DFT results

Crystal & Case & Functional & Remark & Core-level As 3d binding-energy shift (relative to the perfect crystal) [eV] \\
\hline
AsGa & Mg substitutional on Ga ($\mathrm{Mg_{Ga}}$), charge -1, atom: As with 3 Ga at 2.42 Å and 1 Mg at 2.54 Å, 2.5 Å from the defect & HSE06 ΔSCF on r²SCAN geometries & such values missed their lab check; one k-point can split like atoms by about 0.3 eV & -0.67 \\